DFT results

| Compound | Space group | Case | Method | Remark | Result |
|---|---|---|---|---|---|
| H interstitial in amorphous In-Si-O (In:Si = 14:1) | - | independent structural model 4 with 152 atoms | r²SCAN | a learned potential made the glass; not checked against measurements | average relative energy across all O sites, with the most stable configuration found as zero, charge +1 0.67 eV; spread (standard deviation) of the site energies over all O sites, charge state +1 0.38 eV |
| sapphire (alumina) | - | calcium–lanthanum complex (CaAl–LaAl), charge 0, spin 1/2, about C1 symmetry, nucleus: Al with 6 O at 1.80 to 1.99 Å, 1.96 Å from the atom with the most spin | HSE06 | the isotropic part lacks core polarization | aluminum-27 A-tensor principal value closest to zero -14.4 MHz; ²⁷Al principal hyperfine constant Aii (middle in magnitude) -15.6 MHz; aluminum-27 A-tensor principal value with the largest magnitude -16.5 MHz |
| bare Al(111) | - | Zr atom (bonded to 4 N, and to 2 Al of the surface) of intact adsorbed Zr(NMe2)4, coverage 0.91 per nm² | r²SCAN ΔSCF on r²SCAN+rVV10 geometries | its lab check passed, but had no case like this; its calibration, in a metal, may not carry over; less sure for a transition metal in a compound | Zr 3d5/2 core-level binding energy (CLBE, Fermi-level reference, aligned to one measured peak) 180.44 eV |
| cobalt disilicide | Fm-3m | randomly distributed Ir_Co substitutional defects, c = 12.1/100 per lattice site, or 36% relative to Co sites only | PBEsol | a cell changed shape, which a film might not allow | density ρ 6.74 g/cc; ΔV/V0 vs. the defect-free crystal with equal site count (uncertainty ≥ 0.5 percentage points) 7.2 % |
| wurtzite BeO | P63mc | B on Be's site next to F on O's site, charge -2, C1 symmetry, local vibrational mode: the only one, mainly a stretch of O-B | RPBE at r²SCAN's lattice | its lab check passed, but had no case like this; may lie within the host's longitudinal optical band | harmonic frequency calculated in the 104-atom host supercell with one k-point 1095 cm-1 |
| adsorbed bismuth cluster of 4 atoms on single-layer WS2 | - | unreacted adsorbed state | rev-vdW-DF2 | the same calculation in r2SCAN+rVV10 missed its lab check | E(heaped or upright) − E(flat-lying) -1.68 eV |
| bare Si0.5Ge0.5(100) with buckled dimers (p(2×2)) | - | etch step SF6(g) → 2 F (each on 1 Si) + SF4 (on 1 Ge), where the SF4 is held only through its F, with no bond from its S to the surface (SF6 breaking its S-F bond), 1.22 nm² surface cell | r²SCAN+rVV10 | not checked against measurements; one random arrangement of the alloy | intrinsic activation barrier (referenced to the adsorbed reactants) 0.43 eV; transition-state energy relative to the separated reactants 0.15 eV; ΔE‡_rev 5.01 eV; overall energy barrier (largest rise from any state to a later one) 0.43 eV |
| (101) face of alpha-cristobalite SiO2 carrying 4.9 hydroxyls per square nanometre as single silanols | - | Hf atom (in C2H3Cl2HfO2; bonded to 2 O and 2 Cl, and to 2 O of the surface) of the adsorbed product of the step O-HfCl3* + AcOH → O-HfCl2(OAc)* + HCl (earlier: HfCl4 binds at O-H and loses Cl as HCl), surface concentration Γ = 0.61 nm⁻² | HSE06 ΔSCF on r²SCAN+rVV10 geometries | its lab check passed, but had no case like this; its calibration, in a metal, may not carry over; the product may have lower forms; less sure for a transition metal in a compound | BE(Hf 4f7/2) relative to E_vac of the surface prior to adsorption (single-line experimental calibration) 23.28 eV |
| regular Si-Si bond with 2 added F atoms near the Si4O5N2/Si(001) interface | - | 0.1 Å into the a-Si4O5N2 from interface 2 | HSE06 | one site in one model; a lower state of another sort isn't counted; not checked against measurements | binding energy (positive if bound) relative to 2 separate atoms of interstitial F 5.3 Å into the Si (Fermi level at the VBM of Si) 1.59 eV; binding energy (positive if bound) relative to 2 separate atoms of interstitial F 5.3 Å into the Si (Fermi level at mid-gap of Si) 2.72 eV; binding energy (positive if bound) relative to 2 separate atoms of interstitial F 5.3 Å into the Si (Fermi level at the CBM of Si) 3.00 eV |
| interstitial hydrogen near the interface between SiO2 and Si(111) | - | d = 3.4 Å from interface 1 into a-SiO2, bonding: 1 O (q = +1), 1 Si (q = -1) | HSE06 | one site in one model; includes a wider rearrangement of the stack; its rebonding leaves an atom further out short of a bond; this method missed its lab check | Fermi energy relative to the Si VBM at which charge states +1 and -1 are equally stable 1.12 eV; EC − Et (+1/-1, Si) 0.01 eV; trap energy ET − EV for the +1/-1 transition, with respect to the a-SiO2 valence band 4.66 eV; (+1/-1) charge transition level below the CBM of amorphous SiO2 2.81 eV |
| bare MgO(100) surface | - | ordered monolayer of the sulfonic acid C8H18O3S (R-SO3H → RSO3* + H*, R = octyl, H* on a surface anion) | r²SCAN+rVV10 on rev-vdW-DF2 geometries | not checked against measurements; a small difference, which magnifies errors | ΔE per added molecule (3.25 → 3.79 molecules/nm², ΔE < 0 favorable) -0.8 eV; ΔE per added molecule (3.79 → 4.55 molecules/nm², ΔE < 0 favorable) -4.1 eV |
| Al₁ on bare anatase TiO2(101) | - | - | transition-state theory on rev-vdW-DF2 with r²SCAN+rVV10's prefactor | the same calculation in r2SCAN+rVV10 missed its lab check on barriers; the adatom is metastable, as it's lower once it enters or rearranges the surface; it lies within the top layers, so is no ordinary adatom | surface-diffusion hop rate per path, second-lowest-barrier direction, 25 °C 2.6e-20 s⁻¹; surface-diffusion hop rate per path, second-lowest-barrier direction, 100 °C 1.3e-13 s⁻¹; surface-diffusion hop rate per path, second-lowest-barrier direction, 250 °C 6e-06 s⁻¹; surface-diffusion hop rate per path, second-lowest-barrier direction, 400 °C 0.11 s⁻¹ |
| a-In–Ga–Zn–O with cation ratio In:Ga:Zn = 1:2:1 | - | Ga atom (with a share of the trapped electrons; neighbours O at 1.82, 1.88 and 1.97 Å; nearest metal Ga at 2.44 Å; 1.87 Å from the defect) at an O vacancy (charge 0; the missing O was bonded to 2 Ga and 1 Zn; nearest metals Ga at 1.6 Å, Ga at 1.9 Å, Zn at 2.6 Å, Ga at 3.0 Å and Ga at 3.1 Å) | r²SCAN | such values missed their lab check; a learned potential made the glass; the sign means little, as η is near 1 | ⁷¹Ga quadrupole coupling C_Q (eQV_zz/h) -21.8 MHz; electric field gradient asymmetry parameter 0.92 |
| fully OH-passivated Si(111) (one group on each first-layer atom) | - | band of the Si-O stretch of OH bonded to Si (5 modes per cell) at the reacting site before the step O-H* + MoO2Cl2 → O-MoO2Cl* + HCl, cell area 1.2 nm² | PBEsol | an idealized termination | intensity-weighted band center in the harmonic approximation 813 cm-1 |
| hexafluoroacetylacetone (enol) adsorbed on GaN(0001), with NH2 on three in four of the top Ga atoms and NH3 on the rest | - | coverage 0.95 per nm², reacted: split into C5HO2F6 (unbound) and H (on N), 1 O-H bond opened | ωB97M-V//r²SCAN+rVV10 | not checked against measurements; the slab has an unscreened polarization field; other products may be lower | reactive adsorption energy relative to the gas-phase molecule (negative = exothermic) -1.30 eV |
| indium gallium oxide (amorphous, 1 In per 5 Ga) | - | In atom (bonded to 5 O; 3.75 Å from the defect) at an O vacancy (charge +2; the missing O was bonded to 3 Ga; nearest metals Ga at 2.1 Å, Ga at 2.5 Å, Ga at 2.8 Å, Ga at 3.1 Å and Ga at 3.2 Å) | LAK on r²SCAN geometries | such values missed their lab check, which had only other elements; a learned potential made the glass | indium-115 quadrupolar coupling C_Q -269 MHz |